Calculated properties

wurtz-stannite Cu₂MnSiSe₄ by r2SCAN → average self-force constant of Cu 63 N/m, average self-force constant of Mn 92 N/m, average self-force constant of Si 223 N/m, average self-force constant of Se 144 N/m
Ba₅(BO₃)₃(CN) (C222₁, no. 20) by r2SCAN → maximum thickness-shear electromechanical coupling coefficient k² 1.6 %, maximum e31,f of a clamped film 0.32 C/m², energy harvesting figure of merit in the optimum orientation 1.0 GPa
MgCd₂Se₂S (Cmc2₁, no. 36) by r2SCAN+rVV10 → slope of ω(P) for the highest-energy phonon 12.8 cm-1/GPa, Grüneisen parameter γi of the highest-wavenumber mode 2.02, minimum mode Grüneisen parameter for frequencies at or above 50 cm-1 -1.0, bulk modulus B 56 GPa
Ba₅Y₈Zn₄O₂₁ (I4/m, no. 87), calculated at 600 K by r2SCAN → a-axis lattice thermal conductivity of a single 100 nm grain 1.6 W m-1 K-1, phonon thermal conductivity in the b direction inside one 100 nm grain 1.6 W m-1 K-1, c-axis κph within one 100 nm crystallite 2.1 W m-1 K-1
InNbO4 (P2/c) by r2SCAN → electronic part of the relative permittivity (εel) 4.84, ionic permittivity 14.8, refractive index n 2.20, birefringence Δn 0.106, optical reflectivity at photon energies below Eg 0.141, optical polarizability 9.72 Å³ per formula unit
KSmF₄ (Pnma, no. 62), calculated at 600 K by r2SCAN → third-order anharmonic force in classically sampled thermal configurations as a percent of the harmonic force 27, 4ph percentage of the scattering rate of heat-carrying modes 12, percentage contribution of tunneling to thermal conductivity 29
CaNb₂O₄ (Pbcm, no. 57), negative charge carriers (e⁻) by r2SCAN + spin-orbit coupling → S (300 K, doping 1e+18 cm⁻³) -616 μV K⁻¹, S (300 K, doping 1e+19 cm⁻³) -419 μV K⁻¹, S (300 K, doping 1e+20 cm⁻³) -233 μV K⁻¹, S (300 K, doping 1e+21 cm⁻³) -79 μV K⁻¹
antiperovskite Ca₃BiN (Pm3̄m, no. 221) by r2SCAN → 1D u_rms(Ca) at 298 K 0.094 Å, 1D u_rms(Bi) at 298 K 0.087 Å, 1D u_rms(N) at 298 K 0.081 Å
YPd₂Al (P6₃/mmc, no. 194) by r2SCAN → superconducting critical temperature Tc at μ* = 0.10 0.47 K, superconducting critical temperature Tc at μ* = 0.16 0.00 K
Pd₃Si (Pnma, no. 62) by r2SCAN + spin-orbit coupling (remark: The undoped crystal's own electrons and holes change the coefficient by 10 μV/K or more up to 10²¹ per cm³ at 300 K, up to 10²¹ at 600 K and up to 10²¹ at 900 K, and the second set's often at heavier doping and lower temperature too. Those values, of which some even have their sign reversed, hang on the overlap, and on giving electrons and holes the same relaxation time) → undoped electrical conductivity over relaxation time along the c axis at 300 K 130 ×10¹⁸ per Ω m s, undoped electrical conductivity over relaxation time along the c axis at 600 K 130 ×10¹⁸ per Ω m s, undoped electrical conductivity over relaxation time along the c axis at 900 K 140 ×10¹⁸ per Ω m s
Fe2Al3Si (Fd-3m) by r2SCAN → slope of ω(P) for the highest-energy phonon 5.2 cm-1/GPa, Grüneisen parameter γi of the highest-wavenumber mode 1.69, minimum mode Grüneisen parameter for frequencies at or above 50 cm-1 0.87, bulk modulus B 134 GPa
Ba₂TeF₂ (I4/mmm, no. 139), negative charge carriers (e⁻) by HSE06 + spin-orbit coupling → maximum PF/τ at 300 K 3.7 ×10¹⁰ W/(m K² s), maximum PF/τ at 600 K 14 ×10¹⁰ W/(m K² s), maximum PF/τ at 900 K 29 ×10¹⁰ W/(m K² s)
Au₂InSbSe₄ (P1, no. 1) by r2SCAN+rVV10 (remark: without LO-TO splitting) → highest-frequency Γ mode without LO–TO splitting 240 cm^-1
Ag4ZrSe4 (I-42m) by r2SCAN + spin-orbit coupling → Seebeck coefficient Sa of the undoped material at 900 K -460 μV K⁻¹, Seebeck tensor component Scc at 900 K without doping -639 μV K⁻¹
ScAlSe₃ (Pnma, no. 62) by r2SCAN+rVV10 → average self-force constant of Sc 128 N/m, average self-force constant of Al 174 N/m, average self-force constant of Se 124 N/m
Ag7SiF12 (R-3) by r2SCAN (remark: has imaginary modes) → most negative vibrational frequency of the lattice -43 cm^-1
AgHgSBr (Pmma, no. 51), p-type transport by HSE06 + spin-orbit coupling → maximum PF/τ at 300 K 22 ×10¹⁰ W/(m K² s), maximum PF/τ at 600 K 31 ×10¹⁰ W/(m K² s), maximum PF/τ at 900 K 33 ×10¹⁰ W/(m K² s)
LaYO₂Se (P2₁/m, no. 11), calculated at 600 K by r2SCAN → phonon frequency at 50% of cumulative κ_lat (grain size 100 nm) 73 cm^-1, phonon frequency at 90% of cumulative κ_lat (grain size 100 nm) 377 cm^-1
Sr₃P₄ (Fdd2, no. 43) by r2SCAN (remark: signs depend on the cell's orientation) → nonlinear optical coefficient d32 19.4 pm/V, nonlinear optical coefficient d33 12.9 pm/V, nonlinear optical coefficient d31 -2.22 pm/V
Sn₃GeO₈ (Immm, no. 71), negative charge carriers (e⁻) by HSE06 + spin-orbit coupling → S (900 K, doping 1e+18 cm⁻³) -451 μV K⁻¹, S (900 K, doping 1e+19 cm⁻³) -258 μV K⁻¹, S (900 K, doping 1e+20 cm⁻³) -97 μV K⁻¹
Ca₄SbAsO (I4mm, no. 107) by r2SCAN (remark: signs depend on the cell's orientation) → electronic EO coefficient r13^el 0.19 pm/V, electronic EO coefficient r51^el 0.21 pm/V, electronic EO coefficient r33^el -0.35 pm/V
BaRu₂P₂ (I4/mmm, no. 139) by r2SCAN → computed Eg 0.0 eV
Ba₂HoNbO₆ (Fm3̄m, no. 225), p-type transport by HSE06 → S (600 K, doping 1e+18 cm⁻³) 816 μV K⁻¹, S (600 K, doping 1e+19 cm⁻³) 618 μV K⁻¹, S (600 K, doping 1e+20 cm⁻³) 420 μV K⁻¹, S (600 K, doping 1e+21 cm⁻³) 223 μV K⁻¹
BaAgP (P6₃/mmc, no. 194), p-type transport by HSE06 + spin-orbit coupling → S (900 K, doping 1e+18 cm⁻³) 367 μV K⁻¹, S (900 K, doping 1e+19 cm⁻³) 335 μV K⁻¹, S (900 K, doping 1e+20 cm⁻³) 158 μV K⁻¹